Calculated properties

Calculations on TaPd3Au2 (Cmmm, No. 65) with r2SCAN meta-GGA yield a shear modulus μ of 69.6 GPa, a Young's modulus of elasticity of 186 GPa, a ν of 0.34, a density ρ of 15.5 g/cm3, a bulk modulus of 192 GPa and a universal anisotropy factor A_U of 0.42.

Calculations on C16H15ClN2O6 (P-1, No. 2) with r2SCAN+rVV10 shifted to the HSE06 gap yield a refractive index n (λ → ∞) of 1.79, an electronic dielectric constant of 3.21, a n at 589 nm of 1.85, a long-wavelength birefringence of 0.439, a 589 nm birefringence of 0.499 and a direct absorption onset at α = 1 μm⁻¹ of 3.24 eV.

Calculations on Y2Cu2Au (C2/m) with r2SCAN meta-GGA yield an average Bader charge of Y of 1.64 e, an average Bader charge of Cu of -0.91 e and an average Bader charge of Au of -1.47 e.

With r2SCAN meta-GGA, we obtain for Sc6Mg5Tl (Cmmm, No. 65) a plasma energy ħω_p of 2.58 eV, a √⟨v_F²⟩ of 2.77 ×10⁵ m/s, an electrical resistivity times electron MFP of 22.6 ×10⁻¹⁶ Ω m², a plasma frequency along the direction where it is lowest of 2.39 eV, a maximum plasma energy ħω_p of 2.90 eV and a ρ × λ (best axis) of 18.1 ×10⁻¹⁶ Ω m².

Calculations on Re2SbO6 (C2/c, No. 15) with HSE06 hybrid DFT yield a calculated electronic band gap of 0.00 eV.

Calculations on ZrW2 (Fd-3m, No. 227) with r2SCAN meta-GGA yield a Re(ε) at 633 nm of 9.8 and an absorptive part ε_2 of the complex permittivity for 633 nm light of 33.

With r2SCAN meta-GGA, we obtain for Ca6Ge2NF (Fm-3m, No. 225) an energy above the hull (EAH) of 0.0 meV per atom, an E_coh per atom of 3.94 eV per atom and a density ρ of 3.20 g/cm3.

With r2SCAN+rVV10, we obtain for CaGe3Br8 (R-3m, No. 166) a formation enthalpy of -0.98 eV per atom.